Simulation summary

At the PBE+D3(BJ) level, Sb₂Te₃ (antimony telluride) [R3̄m, rhombohedral] (pressurized to 4.5 GPa) shows an elastic constant C44 of 66.62 GPa.

According to r2SCAN, MoWSb2 [P-3m1] (remark: doubtful) has a density of states at the Fermi level of 0.310 states/eV per atom and a mean Fermi velocity of 4.010 10⁵ m/s.

According to WC, ordered Sn₀.₁₂₅Si₀.₈₇₅ [Amm2, orthorhombic] (biaxially strained by +1% in the (001) plane) (remark: doubtful: the gap is so narrow that the bands may be crossed or inverted) has a computed band gap of 0.1 eV.

According to PBE+D3(BJ), TiMo₂NbS₈ (titanium molybdenum niobium sulfide) [P3m1, trigonal] (biaxially strained by -1% in the (0001) plane) has a strain normal to the (0001) plane of 0.318 %.

According to PBE, CoNi₃Si₈ (cobalt nickel silicide) [Pmmm, orthorhombic] (remark: without LO-TO splitting) has a highest zone-center phonon of 413 cm⁻¹.

According to SevenNet-l3i5 (machine-learned potential), LiNaTa2O6 [R3] has a shear modulus (Hill average) of 65.08 GPa, a Young's modulus (Hill average) of 161.5 GPa, an elastic constant C11 of 194.2 GPa, an elastic constant C12 of 45.70 GPa, an elastic constant C13 of 63.30 GPa and an elastic constant C33 of 203.9 GPa.

At the PET-MAD-S 1.6 (machine-learned potential) level, BaHgF₄ (barium mercury fluoride) [R3̄m, rhombohedral] shows a shear modulus (Hill average) of 9.42 GPa, a Young's modulus (Hill average) of 27.08 GPa, an elastic constant C11 of 78.01 GPa, an elastic constant C12 of 72.80 GPa, an elastic constant C13 of 59.73 GPa and an elastic constant C33 of 104.5 GPa.

At the GW (G0W0 from PBEsol) level, wurtzite GaN [P63mc] (+2% uniaxial strain along [1-100]) shows a computed smallest direct gap of 2.949 eV. As measured, unstrained GaN (P63mc) has a band gap of 3.4 eV (bulk).

According to HSE06, a 2D form of ScSbSeTe₂ (in-plane strain: -2.4%, biaxial) (remark: doubtful) has an electron affinity of 4.5 eV.

At the PBE level, Ge₇C [P4̄3m, cubic] shows a bulk modulus of 71 GPa.

At the PBE+U level, Ni₃Nb₂O₈ (nickel niobium oxide) [C2/c, monoclinic] shows a largest spin moment on one atom of 1.790 μB.

At the SevenNet-l3i5 (machine-learned potential) level, ordered In₀.₅Ga₀.₅N [P3m1, trigonal] (biaxially strained by +1% in the (0001) plane) shows a volume of 14 Å³ per atom.

At the r2SCAN level, hexagonal perovskite cesium magnesium chloride (biaxially strained by -0.5% in the (0001) plane) shows an electron effective mass of 0.39 electron masses.

At the PBEsol level, D03 Fe₃Ni (pressurized to 3 GPa) shows a volume of 11 Å³ per atom.

According to PBEsol, Sn₂Ge₃Si₇ [P3m1, trigonal] has a density of states within about 0.4 eV of the Fermi level of 0.131 states/eV per atom.

According to PBE+U, intermetallic Gd₄IrIn [F4̄3m, cubic] has a formation energy of -0.5 eV per atom.

At the PET-OMAD-S (machine-learned potential) level, Ga3AsSb2 [I-4m2] shows a volume of 27 Å³ per atom.

At the PBEsol level, ordered InP₀.₅As₀.₅ [P4̄m2, tetragonal] ([001] axis strained uniaxially by +1.5%) shows an energy relative to the unstrained cell of 0.955 meV/atom and a uniaxial stress, positive in tension of 0.769 GPa.

According to SevenNet-0 (machine-learned potential), CaYAsS [P4/mmm] has an elastic constant C44 of 27.47 GPa.

According to revPBE, WTiV₂O₈ (tungsten titanium vanadium oxide) [P2/m, monoclinic] has a density of states within about 0.4 eV of the Fermi level of 0.457 states/eV per atom, a spin polarisation near the Fermi level of 81.23 % and a largest spin moment on one atom of 1.374 μB.

At the PBEsol level, Pb₂SnTiO₆ (lead tin titanium oxide) [Imm2, orthorhombic] shows a hole mass (harmonic mean over directions) of 0.626 m_e.

According to PBE, Co₂RhNiP₂ (cobalt rhodium nickel phosphide) [P6̄2m, hexagonal] ([0001] axis strained uniaxially by -1%) has a volume of 12 Å³ per atom.

According to GW (G0W0 from PBE), ordered Sc₀.₂₅Ga₀.₂₅Al₀.₅N [P4mm, tetragonal] ([100] axis strained uniaxially by -3%) has a computed band gap of 1.6 eV.

At the MACE-MPA-0 (machine-learned potential) level, Sr₂SnTiO₆ (strontium tin titanium oxide) [P4/mmm, tetragonal] shows an elastic constant C44 of 87.14 GPa.